At the ωB97X-D3(BJ) level, the gas-phase abstraction Ru(cymene)(chd) + H → Ru(cyclo[C(CH(CH3)2)CHCHC(CH2)CHCH])(chd) + H2 (chd: 1,3-cyclohexadiene, cymene: p-cymene) shows a Hirshfeld partial charge on the Ru atom of the first product of 0.33 e, a H–H bond distance (new bond, second product) of 0.76 angstrom and a Mayer bond order (MBO) of the H–H bond formed in the second product of 1.00.

At the ωB97X-D3(BJ) level, the gas-phase abstraction Ru(cymene)(chd) + H → Ru(cyclo[C(C(CH3)2)CHCHC(CH3)CHCH])(chd) + H2 (chd: 1,3-cyclohexadiene, cymene: p-cymene) shows a Hirshfeld partial charge on the Ru atom of the first product of 0.33 e, a H–H bond distance (new bond, second product) of 0.76 angstrom and a Mayer bond order (MBO) of the H–H bond formed in the second product of 1.00.

According to ωB97X-D3(BJ), the gas-phase abstraction Ru(chd)(CO)3 + H → Ru(cyclo[CH2CHCHCHCHCH])(CO)3 + H2 (chd: 1,3-cyclohexadiene) has a Hirshfeld partial charge on the Ru atom of the first product of 0.27 e, a H–H bond distance (new bond, second product) of 0.76 angstrom and a Mayer bond order (MBO) of the H–H bond formed in the second product of 1.00.

At the ωB97X-D3(BJ) level, the gas-phase abstraction Ru(EtCp)(dmpd) + H → Ru(cyclo[C(CHCH3)CHCHCHCH])(dmpd) + H2 (dmpd: 2,4-dimethylpentadienyl) shows a Hirshfeld partial charge on the Ru atom of the first product of 0.34 e, a H–H bond distance (new bond, second product) of 0.76 angstrom and a Mayer bond order (MBO) of the H–H bond formed in the second product of 1.00.

According to ωB97X-D3(BJ), the gas-phase abstraction Ru(C6H6)(chd) + NH2 → Ru(cyclo[CH2CHCHCHCHCH])(C6H6) + NH3 (chd: 1,3-cyclohexadiene) has a Hirshfeld partial charge on the Ru atom of the first product of 0.29 e, a r_N–H (new bond in product 2) of 1.01 angstrom, a MBO of the newly formed N–H bond in product 2 of 1.00 and a q_Hirshfeld(N) in product 2 of -0.33 e.

According to ωB97X-D3(BJ), the gas-phase abstraction Ru(C2H5)Cp(CO)2 + OH → Ru(CH3CH)Cp(CO)2 + H2O has a Hirshfeld partial charge on the Ru atom of the first product of 0.33 e, a r_O–H (new bond in product 2) of 0.96 angstrom, a MBO of the newly formed O–H bond in product 2 of 1.00 and a q_Hirshfeld(O) in product 2 of -0.33 e.

At the ωB97X-D3(BJ) level, the gas-phase reaction RuO4 + Si(OSiH3)3 → RuO3 + Si(O)(OSiH3)3 (second reactant: a molecular model of an E′ centre, which is a threefold Si with an unpaired electron; surface modeled: silica) shows a Hirshfeld partial charge on the Ru atom of the first product of 0.79 e, a r_Si–O (new bond in product 2) of 1.67 angstrom, a MBO of the newly formed Si–O bond in product 2 of 1.19 and a partial atomic charge (Hirshfeld) of the reaction-center Si in product 2 of 0.61 e.

At the ωB97X-D3(BJ) level, the gas-phase abstraction Ru(dmbd)(CO)3 + Cl → Ru(CH3C(CH2)C(CH2)CH2)(CO)3 + HCl (dmbd: 2,3-dimethylbutadiene) shows a Hirshfeld partial charge on the Ru atom of the first product of 0.29 e, a r_Cl–H (new bond in product 2) of 1.28 angstrom, a MBO of the newly formed Cl–H bond in product 2 of 0.99 and a q_Hirshfeld(Cl) in product 2 of -0.13 e.